According to the study of adsorption in the RPA (on RPBE's orbitals and structures), the LuScMg4Rh4 (010) surface in #65 (sites: 2) has an energy of CO on one atom less that at its best other site, in the RPA of -0.09 eV.